Calculated properties

transition-state theory on HSE06-D3(BJ)//r2SCAN+rVV10 gives the reaction OH* + EtOH → OEt* + H2O (surface group's replacement) on amorphous InGaZnO4 with 6.9 OH per nm² (1.16 nm² cell) (remark: not checked against measurements; one patch of a glass that a learned potential made; the barrier may be largely the molecule's release from another site; the products lie above the transition state) a log10 of the reaction rate per free site (s⁻¹) from the gas phase at 1 Torr and 100 °C of 3.3, a log10 of the reaction rate per free site (s⁻¹) from the gas phase at 1 Torr and 200 °C of 2.6, a log10 of the reaction rate per free site (s⁻¹) from the gas phase at 1 Torr and 300 °C of 2.1, a log10 of the reaction rate per free site (s⁻¹) from the gas phase at 1 Torr and 400 °C of 1.9, a base-10 logarithm of the forward reaction rate constant (s⁻¹) from the adsorbed complex at 100 °C of 3.6 and a base-10 logarithm of the forward reaction rate constant (s⁻¹) from the adsorbed complex at 200 °C of 5.6.
hybrid DFT (HSE06) predicts that an Al–Al defect pair (Al_Si–Al_Si) in sinoite (disilicon dinitride oxide) (charge +1, spin 3/2, about C1 symmetry, nucleus: N with 1 Si at 1.74 Å and 2 Al at 1.86 to 1.88 Å, with the most spin) has a ¹⁴N isotropic hyperfine coupling constant of 8.67 MHz, a ¹⁴N anisotropic hyperfine constant b (A∥ = a + 2b) of 12.5 MHz, a C_Q(¹⁴N) of 5.36 MHz, a η_Q of 0.24, a spin density integrated over the atom's Voronoi cell of 0.861 electrons and a s-projected spin magnetization within the atom's PAW sphere of 0.020 electrons.
PBE0-D3(BJ)//ωB97X-D3(BJ) gives the reactant complex of the gas-phase protolysis MoHCp2I + HI → MoCp2I2 + H2 (in the singlet electronic state) (remark: not checked against measurements) a H − H(separated reactants) at 298 K of -26.3 kJ/mol.
hybrid DFT (HSE06) predicts that Os on Ti's site in tetragonal SrTiO3 [I4/mcm] (charge +1, spin 3/2, about C1 symmetry, nucleus: O with 1 Os at 1.95 Å, 1 Ti at 2.00 Å and 2 Sr at 2.69 to 2.78 Å, 1.95 Å from the atom with the most spin) (remark: some of the distortion may be the host's own) has a net p-electron spin within the atom's projector augmented-wave sphere of 0.087 electrons.
DD-PBE0 on HSE06 geometries gives N on O's site next to interstitial Li in beta-Ga2O3 [C2/m] (charge +1, spin 1/2, on the O site with 3 Ga at a mean 1.87 Å, about C1 symmetry, nucleus: Ga with 4 O at 1.82 to 1.88 Å, 3.41 Å from the atom with the most spin) an e²qQ/h for ⁶⁹Ga of 17.8 MHz and a spin density integrated over the atom's Voronoi cell of -0.001 electrons.
r2SCAN+rVV10//rev-vdW-DF2 predicts that the dissociation of adsorbed N₂H₄ into 2 adsorbed NH₂ on Ir(111) at an acac precoverage of 3.1 nm⁻² (1.61 nm² cell, acac: acetylacetonate) (remark: the same calculation in rev-vdW-DF2 missed its lab check on clean surfaces' barriers; the layer has a lower arrangement that the search missed; the search may have missed a lower arrangement of the layer; any barrier to entering the layer is left out) has a transition-state energy relative to the gas-phase reactant of -1.25 eV.
optB88-vdW//rev-vdW-DF2 gives RuCl2(CO)3 adsorbed on Ru(0001) precovered with 11.8 Si per nm² (1.02 nm² cell) (remark: the same calculation in rev-vdW-DF2 missed its lab check on clean surfaces; the surface itself rearranges; an adsorbed state may be short-lived; it may split as it lands; the layer has a lower arrangement that the search missed) an adsorption energy (negative values indicate binding) of -3.46 eV and a ΔE_ads relative to the clean surface (positive = weaker adsorption) of 1.28 eV.
rev-vdW-DF2 predicts that an ordered monolayer of the thiol C6H6S (R-SH → RS* + H*, R = phenyl, H* on a surface anion) on clean rutile GeO₂ (110) surface (coverage 4.2 molecules nm⁻², 3 per surface cell) (remark: sensitive to the slab's thickness; not every molecule is bonded to the surface; protons moved, so the layer isn't quite the equation's product) has a mean number of adsorbate–substrate bonds of 0.67 per molecule and an average S(molecule)–Ge(surface) bond distance of 2.33 Å.
r2SCAN on r2SCAN+rVV10 geometries predicts that a W atom (bonded to 6 F, and to F of the surface) of intact adsorbed WF6 on (0001)-oriented AlN with three-quarters of a monolayer of fluorine atoms, referenced to the topmost aluminum layer (adsorption density 1.00 nm⁻²) (remark: the slab has an unscreened polarization field; a bond of the surface opens; less sure, as electrons probably drifted into a level that the hole pulls down) has an atoms-in-molecules (AIM) charge on W with the core vacancy present and its charge counted of 3.18 e and a Bader electrons gained by the adsorbate upon core-hole creation (overestimates the charge transfer) of 0.65.
DFT (r2SCAN) predicts that Hf₀.₅Zr₀.₅O₂:(Y,F) in the polar Pca2₁ phase, 3.12% cation-site Y and 1.56% anion-site F (stress-free, Zr₁₆Hf₁₅YO₆₃F SQS supercell, one configuration) (remark: not checked against measurements) has a Hill bulk modulus, B_H of 211 GPa and a shear modulus (Voigt–Reuss–Hill average) of 110 GPa.
LDA on r2SCAN+rVV10 geometries gives a shorted capacitor of polar (Pca21) HfO2 (111) between Ru(0001) electrodes (6 cation planes thick, hcp Ru strained to fit the film, abrupt single-domain model, polarization counted from cubic fluorite, polarized from bottom to top, with one O vacancy just under cation plane 3 from the bottom (by its place in the cubic fluorite), on a site that is threefold in the bulk, one per 45 Å², neutral cell) (remark: not checked against measurements) a formation energy of a vacancy with respect to O₂ at 0 K, without correction of 6.72 eV.
hybrid DFT (HSE06) gives a F–Zr defect pair (F_O–Zr_Al) in alpha-aluminium oxide [R3̄c, rhombohedral] (charge +1, spin 1/2, about C1 symmetry, nucleus: Zr with 5 O at 1.99 to 2.16 Å and 1 F at 2.12 Å, part of the defect and with the most spin) a spin density integrated over the atom's Voronoi cell of 0.678 electrons, a s-projected spin magnetization within the atom's PAW sphere of 0.055 electrons, a net p-electron spin within the atom's projector augmented-wave sphere of -0.002 electrons, a d-projected spin magnetization within the atom's PAW sphere of 0.539 electrons and a f-orbital spin population in the atom's PAW sphere of 0.001 electrons.
RPBE at r2SCAN's lattice gives Mg on Hf's site next to N on O's site in HfO2 [Pca21] (charge +3, at a 3-fold site of O, C1 symmetry, local vibrational mode: the highest of 3) (remark: its lab check passed, but had no case like this) a harmonic frequency of 1232 cm^-1.
DFT (r2SCAN) gives interstitial H near the interface of HfO2 on Si(001) (0.1 Å into the amorphous HfO2 from interface 2, the lower (001) face of Si against HfO2, bonded to 1 O at charge +1, bonded to 1 H at charge -1) (remark: one site in one model; a metastable level in HSE06; its rebonding leaves an atom further out short of a bond; the defect moves or rebonds away from this site; its depth differs with its charge; the same calculation in HSE06 missed its lab check) a defect level (0/-1) above E_V of silicon of 0.28 eV.
DFT (r2SCAN) predicts that polar Pca2₁ Hf₀.₅Zr₀.₅O₂ with cation-site fractions of 3.12% Ba and 3.12% W (cell and ions relaxed to zero stress, single Hf₁₅Zr₁₅BaWO₆₄ SQS cell, single-domain state, 1 along the long axis, 3 along P measured from the fluorite phase) (remark: not checked against measurements) has an elastic stiffness constant C11 of 259 GPa, an elastic stiffness constant C22 of 366 GPa, an elastic stiffness constant C33 of 351 GPa, an elastic stiffness constant C23 of 121 GPa, an elastic stiffness constant C13 of 70 GPa and an elastic stiffness constant C12 of 104 GPa.
rev-vdW-DF2 gives the band of the symmetric Ge-H stretch of GeH3 bonded to Si (2 modes per cell) at the reacting site after the step Ge2H6(g) → GeH3* + GeH3* (at an adatom and the nearest rest atom (bare Si and bare Si)) on bare Si(111)-2×2 with adatoms (computational cell 1.5 nm² in area) (remark: the product may have lower forms) an intensity-weighted band center in the harmonic approximation of 2035 cm^-1.
rev-vdW-DF2 gives an ordered monolayer of the carboxylic acid C7H6O2 (R-COOH → RCOO* + H*, R = phenyl, H* on a surface anion) on clean rutile SnO₂ (110) surface (coverage 4.66 molecules nm⁻², 2 per surface cell) (remark: this kind of calculation missed its lab check; sensitive to the slab's thickness; such changes were mostly too negative) a Φ_coated − Φ_uncoated (step in E_vac at zero band bending) of -1.94 eV.
LAK on r2SCAN geometries predicts that an O atom (bonded to 3 Ga; 3.92 Å from the defect) at an O vacancy (charge +2; the missing O was bonded to 3 Ga; nearest metals Ga at 1.6 Å, Ga at 2.0 Å, Ga at 2.1 Å, In at 2.9 Å and Ga at 3.6 Å) in a-In-Ga-O (cation ratio In:Ga = 1:5) (remark: such values missed their lab check; a learned potential made the glass) has an oxygen-17 quadrupolar coupling C_Q of 5.91 MHz.
DFT (r2SCAN) gives Al on Si's site next to a vacancy of N in β-Si3N4 [P63/m] (on the N site with 3 Si neighbours at a mean 1.73 Å, net spin 0 μB at charge +2 and 1 μB at charge +1) (remark: one charge is never the lowest (negative U)) a mass-weighted displacement ΔQ between charge states +2 and +1 of 4.18 amu^½ Å and a maximum atomic displacement between charge states +2 and +1 of 0.47 Å.
PBEsol on r2SCAN geometries predicts that Li diffusion by exchange with a vacancy in aluminum [Fm3̄m, cubic] (Al-site substitutional–vacancy pair, vacancy also on the Al site) (remark: the same calculation in r2SCAN missed its lab check on differences between solutes) has an activation energy for diffusion including vacancy formation, thermal equilibrium vacancies of 1.40 eV and an activation energy of diffusion at a fixed vacancy concentration of 0.70 eV.
r2SCAN+rVV10 predicts that a shorted capacitor of polar (Pca21) Hf0.5Zr0.5O2 (001) between RuAl(110) electrodes (8 cation planes thick, ordered alloy, CsCl-type RuAl strained to fit the film, abrupt single-domain model, polarization counted from cubic fluorite, with 1/2 O added and 1/2 H added for each outermost cation at its top interface, polarized away from the top interface, at the interface that the polarization points away from) (remark: not checked against measurements) has an out-of-plane separation Δz between the film's outermost cations and the electrode's terminating plane of 2.84 Å, a corrugation of the electrode plane nearest the film of 0.43 Å, a Bader charge summed over the near half of the electrode, per interface area of 9.51 e/nm², an average atoms-in-molecules (AIM) charge q(H) of the film's outermost hydrogen of -0.40 e, an average atoms-in-molecules (AIM) charge q(O) of the film's outermost oxygen of -1.35 e and a largest outward offset of the film's H from its terminal cation layer of 1.97 Å.
r2SCAN on HSE06 geometries gives a complex of vanadium at the Si position and the C self-interstitial in 4H-silicon carbide (4H polytype, charge +2, spin 1/2, on the quasi-cubic site of Si, about Cs symmetry, nucleus: C with 2 C at 1.44 to 1.46 Å and 1 V at 1.78 Å, part of the defect, 1.78 Å from the atom with the most spin) (remark: in a test radical the isotropic part was over 25% off the all-electron value) an isotropic ¹³C hyperfine coupling constant of 51.7 MHz and a dipolar part of the ¹³C hyperfine interaction, (A∥ − A_iso)/2 of 25.9 MHz.
r2SCAN + T-matrix and Boltzmann transport predicts that Sr on Zn's site in wurtzite ZnO [P63mc] (neutral, 1e20 defects/cm³, averaged over directions) (remark: this method missed its lab check) has a κ_L (300 K, defect mass perturbation only) of 46.3 W/m·K and a LTC at 300 K with the defect modelled solely by changes in interatomic force constants of 31.2 W/m·K.
r2SCAN ΔSCF on r2SCAN+rVV10 geometries predicts that an O atom (in HO4Ru; bonded to H and Ru; accepting an H bond from O) of reacted RuO4 (turned into HO4Ru (with H from the slab, on Ge)) on OH/H-terminated Ge(100)-(2×1) (one of each per dimer, all OH on the same side of the dimer row) (adsorption density 0.78 nm⁻²) (remark: not checked against measurements; other products may be lower) has an E_B(O 1s) − E_B(O 1s, O bonded to Ru in RuO₄ gas) of -3.43 eV, an O 1s binding-energy shift excluding final-state relaxation, relative to O bound to Ru in gaseous RuO₄ of -2.41 eV and a final-state contribution to the O 1s core-level shift relative to O bonded to Ru in gas-phase RuO₄ of -1.02 eV.
rev-vdW-DF2 gives Ru(Me-amd)2(CO) adsorbed on Al/Ru-terminated RuAl(110) (Me-amd: N,N'-dimethylacetamidinate) a d_max(C-N) within the adsorbate of 1.48 Å, a maximum C–C bond distance in the adsorbate of 1.52 Å, a Ru–C bond length in the adsorbate of 1.97 Å and a C–O bond length in the adsorbate of 1.20 Å.
B3LYP-D4/C-PCM predicts that the second transition state in the aqueous oxidation of the Si-H bond of Si(SiH3)2(OH)-H (a cluster model of silicon) by H2O2 with HCl (3 further explicit waters, etchant at 1 mol/L, its parts already together, multistep oxidation; at this point: H transfer) has a distance between the central Si and the leaving H of 1.475 Å and a magnitude of the imaginary vibrational frequency of 272 cm^-1.
HSE06-D3(BJ)//r2SCAN+rVV10 predicts that the reaction O-H* + ZnEt2 → O-ZnEt* + C2H6 (first ligand exchange) on GaN(0001), with OH on three in four of the top Ga atoms and H₂O on the rest (slab model with a 1.05 nm² lateral cell) (remark: not checked against measurements; the polar slab has an unscreened field) has an E_ads before reaction (negative = bound) of -0.62 eV.
DD-RSH-CAM predicts that an Ag interstitial (Agᵢ) in antimonselite (antimony(III) selenide) (remark: a lower state may be missing; this method missed its lab check) has a lower end of the stable charge-state range of -1 e.
rev-vdW-DF2 predicts that the band of the O-H stretch of hydrogen-bonded OH bonded to Si (2 modes per cell) at the reacting site before the step Hf-O-H* + InMe3 → Hf-O-InMe2* + CH4 (earlier: HfCl4 binds at O-H and loses Cl as HCl, then H2O replaces the grafted group's Cl with OH, releasing HCl (three times)) on α-cristobalite SiO₂(101) surface with 4.9 single silanol groups per nm² (computational cell 1.6 nm² in area) (remark: not checked against measurements) has a per-cell infrared absorption intensity for light polarized normal to the surface of 440 km/mol.
HSE06 on r2SCAN+rVV10 geometries gives antipolar orthorhombic (Pbca) Hf0.5Zr0.5O2 with Sr on 3.12% of the cation sites and compensating vacancies on 1.56% of the O sites (clamped to the polar phase's (001) plane at -3% biaxial strain, in its own lowest orientation, one quasi-random Zr16Hf15SrO63 cell) (remark: not checked against measurements) an E_HOMO − E_HOMO(polar Pca2_1 film), anion-aligned of -0.18 eV and an anion-aligned conduction band edge, with the polar Pca21 film's conduction band edge as zero of 0.11 eV.
hybrid DFT (HSE06) gives Rh at the Ti position (Rh_Ti) in rutile titania (spin magnetic moments of 1 and 0 μB in charge states 0 and -1, respectively) (remark: depends on the cell's size) a mass-weighted displacement ΔQ between charge states 0 and -1 of 1.81 amu^½ Å and a maximum atomic displacement between charge states 0 and -1 of 0.08 Å.
DFT (LDA) predicts that polar Pca2₁ Hf₀.₂₅Zr₀.₇₅O₂ containing La on 12.5% of cation sites together with compensating O-site vacancies on 3.12% of O sites (no applied stress, one quasirandom Zr₂₁Hf₇La₄O₆₂ supercell, lowest-energy route found for polarity inversion of 32 f.u., path unconstrained) (remark: not checked against measurements; the polar phase is strongly distorted) has a ΔE_sw (switching barrier) of 66.0 meV per formula unit.